{"compound": "ScHfIrPd", "space_group": "F-43m", "system": "neutral Hf-on-Ir antisite, 32-atom cell, from the pure elements", "method": "PET-MAD-S 1.6 (machine-learned potential)", "formation energy [eV]": 3.22}
{"compound": "(100)-oriented NaAg2Cl3 surface", "space_group": "I4/mmm", "system": "slab thickness = 9.7 Å", "method": "HSE06", "calculated band gap [eV]": 3.00}
{"compound": "(11-20)-oriented ZnSnSbBi surface", "space_group": "R3m", "system": "slab thickness = 9.1 Å", "method": "r2SCAN", "density of states within about 0.2 eV of the Fermi level [states/eV per atom]": 0.091}
{"compound": "AgIn4", "space_group": "I4/m", "system": "(001) surface, 4.9 Å film", "method": "r2SCAN", "mean distance to the nearest neighbour [Å]": 2.988, "distance between the film's outermost nuclei [Å]": 2.634, "shortest distance between two atoms [Å]": 2.988}
{"compound": "Hg4Ag4Pd", "space_group": "I4/mmm", "method": "r2SCAN", "volume [Å³/atom]": 19.2}
{"compound": "wurtzite InAs", "space_group": "P63mc", "system": "Cr substituting for In, 1 in 18", "method": "HSE06", "remark": "doubtful: it includes the strain energy of another functional's geometry", "substitution energy [eV]": 1.39}
{"compound": "B2 NiAl", "space_group": "Pm-3m", "system": "Mg substituting for Al, 1 in 16", "method": "TM", "density of states within about 0.4 eV of the Fermi level [states/eV per atom]": 0.466}
{"compound": "CrCo4", "space_group": "I4/m", "method": "PBEsol", "remark": "doubtful", "lattice constant a [Å]": 5.475, "lattice constant c [Å]": 3.438, "density [g/cm³]": 9.273, "mean distance to the nearest neighbour [Å]": 2.437, "shortest distance between two atoms [Å]": 2.436}
{"compound": "MgBeSi2P4", "space_group": "I-4", "system": "substitutional gold on the magnesium site, 1 of 4 replaced", "method": "r2SCAN", "substitution energy [eV]": 1.72}
{"compound": "YScRu3Ni", "space_group": "R3m", "method": "r2SCAN", "density of states within about 0.4 eV of the Fermi level [states/eV per atom]": 0.789, "energy of mixing from Sc2Ru3Ni and Y2Ru3Ni in the R-3m structure [meV/atom]": 11.13}
{"compound": "AgCu5", "space_group": "P4/mmm", "system": "neutral Cu vacancy (site 1 of 3), 54-atom cell, Ag-rich", "method": "r2SCAN", "formation energy [eV]": 1.20}
{"compound": "(010)-oriented Hg2Zn3Te5 surface", "space_group": "Cm", "system": "slab thickness = 8.8 Å", "method": "HSE06", "calculated band gap [eV]": 1.95}